Calculated properties

Crystal & Symmetry & System & Theory & Logarithmic mean energy of the phonons that couple in r2SCAN, with any correction for spin-orbit coupling [meV] & Product of λ and the phonons' mean square energy in r2SCAN, with any correction for spin-orbit coupling [meV²] \\
\hline
Ti2Zn3Al3 & P4mm & spin-orbit: if heavy & r²SCAN & 25.7 & 139 \\